Simulation summary

Crystal & Symmetry & Case & Theory & Result \\
\hline
AlB5N5As & P-6m2 & - & r2SCAN+rVV10 & optical reflectance for 589 nm light 18.32 %; n at 589 nm 2.372; extinction coefficient κ (λ = 589 nm) 0.495; n at 193 nm 1.751; extinction coefficient κ (λ = 193 nm) 0.660 \\
BaLa$_{2}$MgS$_{5}$ & I4/mcm & -1% uniaxial strain parallel to [110] & r2SCAN & length of lattice vector a 7.990 angstrom; cell length c 14.00 angstrom; volumetric mass density 4.457 g/cm^3; mean nearest-neighbour (NN) spacing 2.649 angstrom; distance from barium to the closest atom in its first coordination shell 3.425 angstrom; largest Ba–ligand distance in the first coordination shell 3.500 angstrom \\
RhCo$_{3}$Ni$_{2}$Ga$_{6}$ & I4/mmm & (110) plane strained biaxially by -1.5% & SevenNet-0 (machine-learned potential) & E$_{strain}$ 1.193 meV/atom; average in-plane stress (σ$_{xx}$ + σ$_{yy}$)/2 (tensile > 0) -0.803 GPa \\
BeMgO$_{2}$ & I$\bar{4}$2d & - & RS-DDH & calculated energy gap 7.87 eV \\
Y$_{5}$NiSe$_{4}$ & I4/m & (001) plane strained biaxially by +2.4% & PBEsol & electronic density of states near the Fermi level (within about 0.2 eV) 0.707 states/eV per atom; E$_{strain}$ 14.51 meV/atom; average in-plane stress (σ$_{xx}$ + σ$_{yy}$)/2 (tensile > 0) 3.932 GPa \\
AuSn4Sb & R-3m & - & PET-MAD-S 1.6 (machine-learned potential) & formation energy per atom 0.07 eV/atom \\
Y4Sb3Bi & Cmmm & - & PBEsol & electronic density of states near the Fermi level (within about 0.4 eV) 0.155 states/eV per atom; E − E(I4/mmm ordering) -0.921 meV/atom \\
Cd5Zn2Se2Te5 & R3m & +2.4% uniaxial strain along [0001], other dimensions held & PBEsol & E$_{strain}$ 3.875 meV/atom; uniaxial stress (tension positive) 1.855 GPa \\